Formula; Case; Theory; Remark; Relative energy with respect to the average oxygen site, charge +1 [eV]
H_i defect in amorphous Sn-Zn oxide, cation ratio Sn:Zn = 1:2; mean for O sites in Sn1Zn3 coordination; DFT-r2SCAN; "a learned potential made the glass; not checked against measurements"; 0.02